DFT results

| Formula | System | Theory | Remark | Infrared intensity (per cell, summed over both in-plane directions) [km/mol] |
|---|---|---|---|---|
| amorphous SiO2 with 4.1 OH per nm² | band of the skeletal bend at N bonded to two C and Si (mixed with the skeletal bend at Si bonded to two C, N and O; one mode per cell) at the reacting site after the step O-H* + SiMe3(NEt2) → O-SiMe2(NEt2)* + CH4, 1.5 nm² cell | PBEsol | not checked against measurements; one small patch, and a learned potential made the glass; the product may have lower forms; rough, from few k-points | 190 |